Calculated properties

formula & symmetry & case & functional & remark & ²⁹Si isotropic hf coupling (A$_{xx}$ + A$_{yy}$ + A$_{zz}$)/3 [MHz] & anisotropic ²⁹Si hyperfine constant b (A∥ = a + 2b) [MHz] \\
\hline
Si-I & - & Cr$_{i}$–Al$_{Si}$, charge +1, spin 2, about Cs symmetry, nucleus: Si with 4 Si at 2.33 to 2.36 Å, 4.88 Å from the atom with the most spin & DD-PBE0 on HSE06 geometries & the isotropic part lacks core polarization & -6.62 & -0.76 \\
4H-SiC & P63mc & P on Si's site next to a vacancy of Si, 4H polytype, charge 0, spin 3/2, on the hexagonal site of Si and the quasi-cubic site of Si, about Cs symmetry, nucleus: Si with 4 C at 1.84 to 1.91 Å, 1.84 Å from the atom with the most spin, mean of 2 alike & DD-PBE0 on HSE06 geometries & the isotropic part lacks core polarization & 9.26 & -0.25 \\